We ran MACE-MPA-0 (machine-learned potential) on Ag2In in Pnma and found that its formation energy is 0.0 eV per atom. We ran GAM on Pt3Ag2 in I4/mmm (remark: doubtful: it includes the strain energy of another functional's geometry) and found that its formation energy is 0.0 eV per atom. We ran r2SCAN on CsRbH2Cl4 in I422 and found that its formation energy is -1.5 eV per atom. We ran PBEsol on RaCuB2O5 in C2 and found that its formation energy is -2.2 eV per atom.